{"formula": "tetragonal IrO2", "sg": "#136", "case": "K diffusing by the vacancy mechanism, on Ir's site, paired with a vacancy of Ir", "xc": "PBEsol on r2SCAN geometries", "remark": "the same calculation in r2SCAN missed its lab check; a structure wasn't relaxed in its final electronic state; an upper bound", "activation energy of diffusion at a fixed vacancy concentration [eV]": 3.96}